1. hafnium silicate (space group F-43m, No. 216), in the unit cell of GeSiO4: PBE0@PBE calculated smallest direct gap 7.355 eV
2. magnesium lanthanum tantalum oxide Mg2LaTaO6 (space group C2/m, No. 12): DFT-PBE (remark: doubtful) hole mass (harmonic mean over directions) 1.686 m_e
3. Zr3Ta3Ga4 intermetallic (space group Amm2, No. 38): PET-OMat-S (machine-learned potential) (remark: without LO-TO splitting) highest zone-center phonon 275 cm-1
4. BST50 (space group Pm, No. 6): DFT-PBE volume 12.9 Å³/atom
5. lithium scandium iron oxide LiScFe2O4 (space group P4/mmm, No. 123): DFT-r2SCAN density of states within about 0.2 eV of the Fermi level 0.266 states/eV per atom, spin polarisation near the Fermi level -57.44 %, largest spin moment on one atom 3.164 μB
6. beta-silicon nitride, +4.5% shear, axes [0001] and [11-20]: HSE06@PBE calculated smallest direct gap 5.969 eV [experiment: unstrained Si3N4 (c (cubic), Fd-3m): band gap 4.8 eV]
7. RhNiCuAl3 intermetallic (space group Amm2, No. 38): DFT-r2SCAN volume 12.7 Å³/atom
8. indium monosulfide (space group Pnma, No. 62): DFT-PBEsol density of states within about 0.2 eV of the Fermi level 0.217 states/eV per atom, energy relative to the Pnnm structure 94.14 meV/atom
9. L10 ZnPt (space group P4/mmm, No. 123), (001) plane strained biaxially by -3.6%, remaining dimensions unchanged: PW91 density of states within about 0.2 eV of the Fermi level 0.223 states/eV per atom, mean Fermi velocity 11.72 10⁵ m/s
10. V3PdCu3Zn intermetallic (space group P4mm, No. 99): DFT-PBEsol volume 12.7 Å³/atom
11. platinum: GFN1-xTB (tight binding) elastic constant C11 198.2 GPa, elastic constant C12 189.5 GPa, elastic constant C44 -20.37 GPa [experiment: C11 346.7 GPa (cubic, single crystal), C12 250.7 GPa (single crystal, 300 K), C44 76.5 GPa (fcc)]
12. VZrS2Te2 (space group P-6m2): optB88-vdW magnetic moment 0.11 μB/atom
13. 3R-MoSSe (space group R3m, No. 160): PBE+D3(BJ) lowest optical phonon at the zone centre (negative if imaginary) 206.2 cm⁻¹
14. alarsite (aluminum arsenate): DFT-PBEsol calculated smallest direct gap 3.842 eV
15. tantalum vanadium molybdenum oxide TaV2MoO6 (space group R3, No. 146): DFT-r2SCAN (remark: doubtful: it includes the strain energy of another functional's geometry) formation energy -2.35 eV/atom
16. CrMoO6, sheet, -0.5% biaxial strain in its plane: DFT-HSE06 calculated smallest direct gap 2.776 eV
17. cubic BaPbO3 (space group Pm-3m): DFT-PBEsol (remark: doubtful) density of states within about 0.2 eV of the Fermi level 0.123 states/eV per atom
18. Rb2FCl (space group Pma2, No. 28), -1% strain applied along the [100] axis: DFT-PBE electron effective mass 0.49 m_e
19. Ga2In2SeTe3 (space group Fmm2, No. 42), biaxially strained by +1.5% in the (100) plane: DFT-r2SCAN calculated smallest direct gap 0.802 eV
20. CsOs2O6 (space group Fd-3m), at 6 GPa: r2SCAN+D3(BJ)+SOC density of states within about 0.4 eV of the Fermi level 0.539 states/eV per atom
21. tantalum vanadium sulfide TaVS5 (space group Pm, No. 6), under 10 GPa: DFT (LDA) longest distance from S to its first shell of neighbours 2.404 Å, change in volume -20.11 %
22. indium silver oxide InAg7O4 (space group C2/m, No. 12): DFT-PBEsol volume 17.7 Å³/atom
23. MgPbO2 (space group P4/nmm): HSE06@PBE calculated band gap 2.81 eV
24. TaReMoP3 (space group Amm2): DFT-r2SCAN (remark: doubtful: it includes the strain energy of another functional's geometry) formation energy -0.61 eV/atom